HSE06-D3(BJ)//r2SCAN+rVV10 run on silicon (100) surface, 2×1 dimer reconstruction, with one hydrogen atom on each dimer atom, reaction MoO2(acac)2 → MoC10H14O5* + O* (MoO2(acac)2 = bis(acetylacetonato)dioxomolybdenum), surface cell area 2.36 nm² (remark: r2SCAN+rVV10 missed its lab check on barriers) finished: reaction barrier from the adsorbed state = 0.77 eV, apparent barrier (transition state vs. separated reactants) = -0.25 eV
r2SCAN+rVV10 run on a-MoO3 surface (4.1 OH nm⁻²) representing the native oxide of molybdenum, reaction O-[C4H12NSi]* + Ru(EtCp)2 → O-Ru(EtCp)* + [C4H12NSi]EtCp (Ru(EtCp)2 = bis(ethylcyclopentadienyl)ruthenium) at a full inhibitor layer of bis(dimethylamino)dimethylsilane (bound by SiMe2(NMe2)2 + H* → SiC4H12N* + C2H7N; 2.0 per nm²), less one molecule per cell,, surface cell area 1.46 nm² (remark: not checked against measurements; from a constrained structure, not a true saddle; its electronic state is in doubt; one patch of a glass that a learned potential made) finished: apparent barrier (transition state vs. separated reactants) = 2.44 eV
r2SCAN+rVV10 run on clean TiN(100) surface, Mo(CO)6 adsorbed on a full inhibitor layer of methanethiol (bound by MeSH → CH3S* + ½ H2; 6.2 per nm²), surface cell area 1.78 nm² finished: shortest carbon–hydrogen distance, from the molecule to an inhibitor = 2.83 Å, Δz of the precursor's Mo from the undisturbed layer's top heavy atom, positive above it = 3.2 Å, Bader charge of the adsorbate = -0.02 e
r2SCAN+rVV10 run on bare cubic TaN(100), distorted, reaction Hf(OiPr)4 → C12H27HfO4* + H* (by C-H scission, with the H going to the surface's N; Hf(OiPr)4 = tetraisopropoxohafnium), 1.54 nm² cell (remark: a structure isn't fully relaxed; the ideal slab's distortion is peculiar to this cell) finished: dTS(H–N) of the bond formed in the reaction = 1.21 Å, C–H separation at the saddle point for the bond that breaks = 1.52 Å, minimum possible magnitude of the transition state's imaginary frequency = 1014 cm-1